Calculations on ZnFeRuTa [F-43m] with PBEsol yield an elastic constant C12 of 193.1 GPa, an elastic constant C44 of 122.0 GPa, a largest spin moment on one atom of 0.683 μB, a Poisson's ratio (Hill average) of 0.325, a longitudinal speed of sound in a polycrystal of 5.370 km/s and a transverse speed of sound in a polycrystal of 2.735 km/s.
With PBEsol, we obtain for PtFe2Mn [R-3m] (remark: not the ground state) an elastic constant C12 of 160.2 GPa, an elastic constant C13 of 87.91 GPa, an elastic constant C33 of 290.0 GPa, an elastic constant C44 of 65.78 GPa, a largest spin moment on one atom of 2.825 μB and a Poisson's ratio (Hill average) of 0.324.